First-principles data

MoTe2, nanosheet, two monolayers stacked with a 180° twist, tellurium over hollow sites; LDA; valence band maximum below the vacuum level: 5.10 eV
zinc-blende AlP (space group F-43m); PBEsol; computed energy gap: 1.45 eV [experiment: band gap = 2.45 eV (zincblende, 298 K, indirect)]
Ga4PAsSb2 (space group #8); r²SCAN; average distance from Sb to its 4 nearest neighbors: 2.600 Å
W4S4Se3Te (space group #6); LDA; computed energy gap: 0.74 eV
Hf4CN3 (space group #12); PET-OMat-S (machine-learned potential); θ_D^el: 486.0 K
AlGaN2 (space group P3m1), 1 + 1 superlattice; PBE; average volume per atom: 11.2 Å³/atom
Pb4C2SiGe (space group #6), periodic 1/1 multilayer; PET-MAD-S 1.6 (machine-learned potential); isotropic shear modulus μ (Hill approximation): 24.54 GPa; E_Hill: 64.01 GPa
FeMnPdNi (space group Pmmm); LDA; net spin moment: 1.60 μB per atom